First-principles data

At the RPBE//rev-vdW-DF2 level, the surface reaction CH3OH(ads) + F(ads) → CH3O(ads) + HF(ads) on Ru(0001) (remark: a lower minimum lies just before the saddle) shows an activation barrier from the separately adsorbed reactants of 0.23 eV.